With r2SCAN on HSE06 geometries, we obtain for Zn at a substitutional site neighboring As at a substitutional site in diamond cubic Si [Fd$\bar{3}$m] (charge 0, spin 1/2, about Cs symmetry, nucleus: Si with 3 Si at 2.33 to 2.36 Å and 1 Zn at 2.41 Å, with the most spin, mean of 2 alike) a net unpaired spin inside the atomic Voronoi polyhedron of 0.142 electrons.